gas-phase reaction [Al(SMe)3]2 → 2 Al(SMe)3 by a collision-limit estimate on ωB97M(2)//PBE0-D3(BJ) (remark: not checked against measurements) -> upper-limit estimate of log10(k_∞ / s⁻¹) at T = 200 °C 1.5, upper-limit estimate of log10(k_∞ / s⁻¹) at T = 300 °C 4.6, upper-limit estimate of log10(k_∞ / s⁻¹) at T = 400 °C 6.7
MgO (Fm-3m), B on O's site by r2SCAN with HSE06 band edges -> most positive stable charge 5 e, lowest stable charge state -2 e
substitutional Ir at the Cu site 1.0 Å below the Al-terminated θ-CuAl2(001) surface by BEEF-vdW on rescaled rev-vdW-DF2 geometries (remark: the same calculation in rev-vdW-DF2 missed its lab check on pure metals) -> substitution energy E_sub (Ir on the Cu site, elemental solid reference states) -1.87 eV, energy change on moving the impurity to this site from an equivalent site 3.5 Å below the surface -0.15 eV
bare Si(100), with buckled dimers (p(2×2)), C atom (bonded to 3 H and C) of intact adsorbed BuSH, coverage 0.85 per nm² by r2SCAN+rVV10 -> r(C-H) 1.09 Å, interatomic distance between bonded C atoms 1.52 Å, vertical offset Δz from the highest non-H atom of the pre-adsorption surface 2.1 Å
dissociative ionization of gas-phase RuOCl2 by electron impact to give RuOCl⁺ + Cl + 2e⁻ by CCSD(T)//ωB97X-D3(BJ) (remark: not checked against measurements; some of this molecule's thresholds have a large triples correction; a ground state's spin is unsure; spin-contaminated) -> thermochemical threshold E_th(0 K) 12.54 eV
PF3 adsorbate on Rh(111) by rev-vdW-DF2 (remark: this method missed its lab check) -> energy of adsorption (negative = exothermic) -1.81 eV, E_form (ref. HF(g), PH3(g), H2(g)) -3.21 eV
Mo(NH3)F adsorbed on the Mo/N-terminated (001) surface of β-Mo2N by rev-vdW-DF2 (remark: this method missed its lab check) -> reaction energy to form it from solid molybdenum and gaseous HF, NH3 and H2 -1.03 eV
an O vacancy with 2 N in place of 2 O beside it near the interface of amorphous SiO2 on amorphous InGaZnO4, 1.3 Å into the amorphous InGaZnO4 from interface 1 by HSE06 (remark: one site in one model; the glass itself may hold the carrier; includes a wider rearrangement of the stack; an unsure charge correction; this method missed its lab check) -> thermodynamic charge-state transition energy (+2/0) measured from the valence band top of amorphous InGaZnO4 1.91 eV
cubic Co1 Si2 (Fm-3m), Ru interstitial by PBEsol (remark: not checked against measurements) -> formation energy relative to the most stable Ru site in the extreme Co-rich limit, where a native defect has zero formation energy 0.00 eV, formation energy relative to the most stable Ru site in the extreme Si-rich limit, where a native defect has zero formation energy 0.27 eV, formation energy relative to the most stable Ru site, at the midpoint of the chemical potential range 0.00 eV
ferroelectric orthorhombic (Pca2_1) ZrO2(111) sandwiched between short-circuited Ir(111) electrodes, t_FE = 6 cation layers, Ir (fcc) strained to the FE, abrupt interfaces, single domain, P referenced to Fm-3m fluorite by RPBE on r2SCAN+rVV10 geometries (remark: the same calculation in r2SCAN+rVV10 missed its lab check; includes any change in the interface's bonding) -> electron barrier change ΔΦ_n upon polarization switching (away from the electrode minus toward it) -0.18 eV
rutile TiO2 with 2 Gd for Ti and 1 O vacancy in 16 formula units, lowest arrangement found, stress-free, space group P1, the ideal rutile cell's axes a ≤ b by LDA (remark: not checked against measurements; the rutile cell is partly reconstructed; the rutile cell can't hold a distortion that may lower it; undoped rutile TiO2 comes out much too soft; includes local shifts around the defects) -> mean Ti polar displacement along the a axis 0.042 Å, average polar displacement of Ti along b 0.042 Å, mean polar off-centring of titanium along the c axis 0.025 Å
nitrided SiO2 on Si(110), Si atom (bonded to 1 N at 1.77 Å and 3 Si at 2.34 to 2.45 Å; 0.7 Å into the Si from the interface) in a stack by HSE06 (remark: one small model of the interface) -> net charge on Si from ground-state IAO population analysis 0.42 e